Computed values

r2SCAN meta-GGA predicts that Sc2OTe2 [C2/m, monoclinic] has a mass per unit volume of 4.94 g/cm^3, a formation energy with respect to competing phases of 69 meV/atom and a cohesive energy of the solid of 5.27 eV atom⁻¹.
r2SCAN meta-GGA gives Rb2SiS3 [C2/m] a net spin moment of 0.00 μB per atom.